Compound, Space group, Theory, Remark, Result
TaRu2, Pnma, r2SCAN, -, bulk modulus 281 GPa
dihafnium nitride(10-17) slab, "R-3m, no. 166", r2SCAN, -, surface energy 1.99 J/m²
ZnLi4Ge2Te3S4, "C2, no. 5", r2SCAN+rVV10, -, energy of formation -0.81 eV per atom
Li6TeS2, "Immm, no. 71", DD-RSH-CAM, -, calculated band gap by DD-RSH-CAM 4.08 eV
PdRb2S, "Cmcm, no. 63", HSE06, -, calculated least direct gap 1.38 eV; calculated band gap with spin-orbit coupling 1.36 eV; density 4.54 g/cm³; energy above competing phases -3 meV/atom
Rh2Lu2CaGeSi2, "Cmc21, no. 36", r2SCAN, -, volume 18.7 Å³ per atom
Ni2ZrSn, Fm-3m, r2SCAN, -, bulk modulus 162 GPa
GaCsTe2, "C2/c, no. 15", r2SCAN, -, net moment 0.00 μB per atom
TiGa5ZnN7, "Cm, no. 8", r2SCAN, -, net moment 0.00 μB per atom
Cu3Bi2LaO3Se3, "Pmmn, no. 59", r2SCAN, -, shear modulus 35 GPa; Young's modulus 93 GPa
Zr2O5H2, "P21/c, no. 14", r2SCAN, -, calculated band gap 4.47 eV
orthorhombic aluminum molybdate, -, r2SCAN, -, density 3.42 g/cm³; energy above competing phases -27 meV/atom; cohesive energy 5.87 eV/atom
ZrCeSr2O6, "P21/c, no. 14", HSE06, -, calculated least direct gap 4.36 eV; calculated band gap with spin-orbit coupling 4.24 eV
Ga2CuMg, "Cmcm, no. 63", r2SCAN, -, shear modulus 46 GPa; Young's modulus 116 GPa
Hf2HgSnB3, P-3m1, r2SCAN, -, calculated band gap 0.00 eV
Rb2Ga2O(BO3)2, P21/c, r2SCAN, -, energy of formation -2.33 eV per atom
Nb4Li3KO8, "P-3m1, no. 164", r2SCAN, -, density 5.65 g/cm³; energy above competing phases 13 meV/atom; cohesive energy 5.91 eV/atom
ZrGe2O6, P-31m, HSE06, -, calculated least direct gap 5.50 eV; calculated band gap with spin-orbit coupling 5.32 eV
InGa3B4O12, "C2/c, no. 15", r2SCAN+rVV10, -, mean electron mass 0.54 electron masses
V2(OH)2C, "C2/m, no. 12", r2SCAN+D4, -, largest atomic moment 1.19 μB; magnetisation 0.00 T; lead of parallel spins over the best other order -116 meV per magnetic atom
AgTmSe2, "P212121, no. 19", "HSE06 with spin-orbit coupling where it matters, at 300 K", without spin-orbit coupling, density-of-states mass of the holes in HSE06 0.56 mₑ
YBaO2, "P63/mmc, no. 194", r2SCAN+rVV10, -, density 6.26 g/cm³; energy above competing phases 144 meV/atom; cohesive energy 6.12 eV/atom; states at Fermi level 0.21 per eV per atom
InLa3Se6, "P21212, no. 18", r2SCAN, -, volume 27.6 Å³ per atom
Pd2Ti(001) slab, "I4/mmm, no. 139", r2SCAN, -, surface energy 1.80 J/m²